Calculated properties

| Compound | Case | Functional | Remark | Result |
|---|---|---|---|---|
| clean (110) surface of In0.5Ga0.5As | Mo atom (bonded to 2 O and 2 Cl, and to As of the surface) of intact adsorbed MoO2Cl2, θ = 0.69 nm⁻² | r²SCAN on r²SCAN+rVV10 geometries | the alloy is an ordered stand-in | net Bader charge of the molybdenum atom in the ground state 2.28 e |
| bare Mo(110) | surface Mo atom (bonded to 10 Mo, and to S of the adsorbate; level with the adsorbate-free surface's top heavy atom; one of 2 alike) beside reacted SO2 (split into 2 × O (on Mo) and S (on Mo)), coverage 0.89 per nm² | r²SCAN on r²SCAN+rVV10 geometries | other products may be lower | net Bader charge of the molybdenum atom in the ground state 0.15 e; Bader charge of Mo with the core hole (hole charge included) -0.30 e |